Calculated properties

Calculations on silicon interfacial diffusion at the coincidence-lattice interface of Rh(111) against Ta-terminated WC-type TaN(0001) (16:13 surface unit cells, twist angle 13.9°, in-plane strain in TaN of 1.5% and 1.5%) with r²SCAN (remark: this method missed its lab check; an idealized interface; may depend on the cell's width; metastable, as the host can rebuild around the defect) yield an energy of the pair of substitutional Si and a vacancy on Rh sites above the most stable state of Si there of 1.09 eV. With r²SCAN on r²SCAN+rVV10 geometries, we obtain for 2H-MoS2 (P63/mmc) with W on 4.17% of the Mo sites (7.7×10²⁰ cm⁻³) (bulk layered crystal, periodic array of neutral dopants, at the undoped r2SCAN+rVV10 lattice, no spin-orbit coupling) (remark: the same calculation in HSE06 missed its lab check) a theoretical change in the band gap on doping (between the host-like band edges) of 0.002 eV.